DFT (PBEsol) gives dihafnium sulfide (P6_3/mmc, #194) a formation energy of -1.1 eV/atom.

DFT (PBE) gives ordered MoSi0.5Ge0.5 (P2_1, #4) a formation energy of -0.2 eV/atom.

PET-MAD-S 1.6 (machine-learned potential) predicts that Ga4B2Sb5P (P1, #1) has a formation energy of 0.0 eV/atom.

PBEsol+D3 gives SnCN2H5I2Br (Pm, #6) a formation energy of -0.7 eV/atom.

DFT (PBE) predicts that ScV4N5 (P4/mmm, #123) (remark: doubtful: it includes the strain energy of another functional's geometry) has a formation energy of -0.5 eV/atom.

AM05 gives NaLi5ZnGa2 (Cm, #8) (remark: doubtful: it includes the strain energy of another functional's geometry) a formation energy of -0.1 eV/atom.

PBE+D3(BJ) predicts that 2H-vanadium disulfide has a formation energy of -1.0 eV/atom.

MACE-MPA-0 (machine-learned potential) gives Al5Ga3C2O8 (P1, #1) a formation energy of -2.0 eV/atom.

WC gives CoNiGeSi (P2_1, #4) (remark: doubtful: it includes the strain energy of another functional's geometry) a formation energy of -0.4 eV/atom.

r2SCAN+D3(BJ) gives BiSb3STe3Se2 (Cm, #8) (remark: doubtful: it includes the strain energy of another functional's geometry) a formation energy of -0.2 eV/atom.

PET-MAD-S 1.6 (machine-learned potential) predicts that a 2D sheet of ZrSnS2Se2 (Cm, #8) (thickness 1 layer) (remark: doubtful: it includes the strain energy of another functional's geometry) has a formation energy of -1.0 eV/atom.

r2SCAN+D3(BJ) predicts that a 2D sheet of 4H-tin disulfide (P6_3mc, #186) (thickness 1 layer) (remark: doubtful: it includes the strain energy of another functional's geometry) has a formation energy of -0.5 eV/atom.

DFT-LDA predicts that Pt4RuIrNi2Si8 (Cm, #8) (remark: doubtful: it includes the strain energy of another functional's geometry) has a formation energy of -0.7 eV/atom.

PBEsol+D3 gives Cd3Hg2S4Se (R3m, #160) (remark: doubtful: it includes the strain energy of another functional's geometry) a formation energy of -0.5 eV/atom.

DFT (PBEsol) predicts that BaSrCd4P4 (C2/m, #12) has a formation energy of -0.6 eV/atom.

DFT (PBE) gives ordered Zr0.5Ti0.5S2 (P2_1/m, #11) (remark: doubtful: it includes the strain energy of another functional's geometry) a formation energy of -1.3 eV/atom.